DFT results

InGaO3 [R-3c], random alloy
functional: HSE06
calculated E_gap: 3.3 eV
experiment: undoped InGaO3 (β-Ga2O3 type, C2/m): band gap = 3.3 eV (approximate)

wurtzite GaN [P63mc], C incorporated on the N sublattice complexed with a Ga self-interstitial (C(N)–Ga(i))
functional: HSE06
pair binding energy for C(N)^- + Ga(i)^3+ ⇌ (C(N)-Ga(i))^2+ (positive if bound): 2.22 eV
pair binding energy for C(N)^- + Ga(i)^+ ⇌ (C(N)-Ga(i))^0 (positive if bound): 1.30 eV

alpha-PbMgNa2, (0001) facet, top layer Na, then MgPb
functional: r2SCAN
mean tensile surface stress (τ11 + τ22)/2: 0.3 N/m

4H-SiC [P63mc], interstitial F next to interstitial F
functional: r2SCAN
remark: the host may rearrange around F_i–F_i(+2)
pair binding energy for F(i)^+ + F(i)^+ ⇌ (F(i)-F(i))^2+ (positive if bound): 1.57 eV